DFT results

compound; case; method; remark; NQCC C_Q for Ga-71 [MHz]; EFG asymmetry parameter η
non-crystalline InGaZnO₄ formed by cooling at 3 kelvin per picosecond; "Ga atom (neighbours O at 1.87, 1.89, 1.93 and 2.01 Å; H at 1.71 Å; nearest metal Zn at 2.75 Å; 1.71 Å from the defect) at an O vacancy holding one H (charge +1; as H on metal; the missing O was bonded to 1 In, 1 Ga and 2 Zn; nearest metals Zn at 1.7 Å, Zn at 1.8 Å, Ga at 2.1 Å, In at 3.0 Å and Zn at 3.2 Å)"; HSE06 on r2SCAN geometries; "such values missed their lab check; a learned potential made the glass; includes a lasting rearrangement of the glass"; 18.0; 0.29